Ti3TaN (space group Pm-3m), neutral N vacancy, 40-atom cell, from the pure elements by PET-OMat-S (machine-learned potential) => ΔEf 4.17 eV
tetragonal TiTa intermetallic (space group P4/nmm, no. 129), (100) slab, 14.7 Å film by DFT-PBEsol => E_surf 2.20 J m-2
tetragonal SrNi2Ga2 intermetallic (space group P4/nmm, no. 129) by SevenNet-l3i5 (machine-learned potential) (remark: without LO-TO splitting) => highest phonon wavenumber at q = 0 (without LO–TO splitting) 212 1/cm
CdHg3Zn3Te7 (space group R3m) by DFT-HSE06 => lattice constant a 4.513 angstrom, c lattice constant 77.60 angstrom
orthorhombic SrSnO3 (strontium tin oxide) (space group Imma, no. 74), Ba_Sr defect, 25% Ba by SG4 => optical transition energy (median) 8.214 eV
hexagonal PtPd intermetallic (space group P-6m2, no. 187), (11-20) slab, 9.5 Å film by DFT-HSE06 (remark: doubtful: it includes the strain energy of another functional's geometry) => E_surf 1.74 J m-2
In4Al2N5As (space group Cm), Si substituting for Al (4-fold site), 1 in 6 by DFT (LDA) => N(E) within ~0.4 eV of EF 0.122 states/eV per atom
tetragonal LiIn5S4Se4 (space group P-42m, no. 111) by SCAN+rVV10 (remark: doubtful: it includes the strain energy of another functional's geometry) => heat of formation -0.78 eV atom⁻¹
monoclinic Y2C3N6 (space group C2/m, no. 12), Cd_Y defect, 1 in 8 by vdW-DF2 => cell spin magnetic moment 1 μB, largest local spin magnetic moment μ_spin 0.149 μB
orthorhombic YNiIn2 intermetallic (space group Cmcm, no. 63), (001) slab, 7.3 Å film by DFT (LDA) (remark: doubtful: it includes the strain energy of another functional's geometry) => E_surf 1.57 J m-2
monoclinic AuAlS2 (gold aluminum sulfide) (space group P2/c, no. 13), (110) slab, 12.6 Å film by DFT (LDA) (remark: doubtful: it includes the strain energy of another functional's geometry) => E_surf 0.94 J m-2
tetragonal BaMn2Ge2 (barium manganese germanide) (space group I4/mmm, no. 139) by DFT-HSE06 => net magnetization 1.56 μB/atom
alpha-BaCu2S2, neutral V_S defect (site 2 of 2), 40-atom cell, from the pure elements by optB88-vdW (remark: doubtful: it includes the strain energy of another functional's geometry) => ΔEf 3.43 eV
tetragonal Ca2MnPd3As4 (calcium manganese palladium arsenide) (space group P-4m2, no. 115), Zr_Ca defect, 1 in 8 by DFT-r2SCAN => N(E) within ~0.4 eV of EF 0.353 states/eV per atom, spin polarization around the Fermi energy 10.79 %, largest local spin magnetic moment μ_spin 4.075 μB
rhombohedral ordered Ga0.5Al0.5Bi (space group R3m, no. 160), (11-20) slab, 6.7 Å film by DFT-PBEsol => N(E) within ~0.2 eV of EF 0.233 states/eV per atom
Al4Sb3P (space group P-43m), Te substituting for Sb, 1 in 24 by BLYP => calculated widest gap in the density of states around EF 0.918 eV, calculated E_gap (HOMO-LUMO) 0.000 eV
Ca2Co2SiN (space group Immm) by PBEsol+DMFT => largest long-lived d-shell local moment in the paramagnetic state 0.216 μB, largest instantaneous d-electron local moment 1.408 μB, mass enhancement m*/m 1.418
triclinic AuCoF6 (gold cobalt fluoride) (space group P-1, no. 2) by rMS-RPBEl => hole effective mass mh* harmonically averaged over directions 2.910 m_e, largest local spin magnetic moment μ_spin 3.082 μB
rhombohedral Sc4Pd2CuGa intermetallic (space group R-3m, no. 166), Ge_Ga defect, 1 in 4 by BEEF-vdW => N(E) within ~0.4 eV of EF 0.783 states/eV per atom
tetragonal Mg6AuGa intermetallic (space group I4/mmm, no. 139) by PET-MAD-S 1.6 (machine-learned potential) => C44 42.98 GPa, Hill-averaged Poisson ratio 0.351, polycrystalline longitudinal sound velocity 3.821 km/s, speed of sound (shear waves, polycrystal) 1.830 km/s, θD from the mean sound velocity 225.4 K
monoclinic NbRh intermetallic (space group P21/m, no. 11), (110) slab, 9.5 Å film by DFT-PBEsol => electron work function 4.36 eV
trigonal Ru2CoAg intermetallic (space group P3m1, no. 156), (11-20) slab, 6.7 Å film by DFT-r2SCAN (remark: doubtful) => E_surf 2.20 J m-2
monoclinic ordered GaSe0.5S0.5 (space group Cm, no. 8), neutral V_Se defect (site 3 of 3), 36-atom cell, from the pure elements by rVV10 => ΔEf 2.45 eV
orthorhombic AgNi2GaF8 (silver nickel gallium fluoride) (space group Cmmm, no. 65), (100) slab, 10.0 Å film by DFT-HSE06 => largest local spin magnetic moment μ_spin 1.811 μB